Formula & Symmetry & Case & Theory & Quadrupole coupling eQVzz/h of ⁷³Ge [MHz] & Field-gradient asymmetry η & Net spin on the atom (in its Voronoi cell) [electrons] \\
\hline
rutile GeO$_{2}$ & P4$_{2}$/mnm & $\mathrm{Rh_{Ge}}$ center, charge 0, spin 1/2, about D2h symmetry, nucleus: Ge with 6 O at 1.88 to 1.91 Å, 3.44 Å from the atom with the most spin, mean of 4 alike & HSE06 hybrid DFT & 15.6 & 0.40 & 0.000 \\